ScTaCoZn in P4mm by PBEsol => E$_f$ -0.2 eV/atom
Cu4PtAl5 in P4/mmm by r2SCAN => E$_f$ -0.4 eV/atom
tetragonal LaAu$_2$GeSb in No. 129 by WC => E$_f$ -0.6 eV/atom
tetragonal Y$_2$Co$_2$In in No. 127 by LDA (remark: doubtful: it includes the strain energy of another functional's geometry) => E$_f$ -0.3 eV/atom
rhombohedral Sn$_3$CuAg$_2$ in No. 167 by HSE06 => E$_f$ 0.1 eV/atom
monoclinic TaS$_3$ (tantalum trisulphide) in No. 11 by rVV10 => E$_f$ -0.9 eV/atom
trigonal ordered WS$_{1.5}$Se$_{0.5}$ in No. 156 by vdW-DF-cx (remark: doubtful: it includes the strain energy of another functional's geometry) => E$_f$ -0.9 eV/atom
tetragonal HfMgTi$_2$As$_2$ in No. 107 by LDA (remark: doubtful: it includes the strain energy of another functional's geometry) => E$_f$ -0.7 eV/atom
Hf2Co2Zn in P4/mbm by PET-OMat-S (machine-learned potential) => E$_f$ -0.3 eV/atom
orthorhombic ordered In$_{0.5}$Al$_{0.5}$P$_{0.5}$As$_{0.5}$ in No. 25 by LDA (remark: doubtful: it includes the strain energy of another functional's geometry) => E$_f$ -0.4 eV/atom
orthorhombic Zn$_2$GaGe in No. 51 by MS-PBEl (remark: doubtful: it includes the strain energy of another functional's geometry) => E$_f$ 0.1 eV/atom
hexagonal Ba$_3$V$_2$O$_3$S$_4$ in No. 173 by PBEsol => E$_f$ -2.2 eV/atom
V5CoSi2 in P-4m2 by PBEsol => E$_f$ -0.5 eV/atom
monoclinic AgAlSeSO$_8$ in No. 12, C2/m order with 100% unlike pairs by HSE06 => E$_f$ -1.4 eV/atom
tetragonal CsRbWO$_4$ in No. 82 by SCAN+rVV10 => E$_f$ -2.3 eV/atom
Li3AgY4Se8 in P-3m1 by PBEsol => E$_f$ -1.6 eV/atom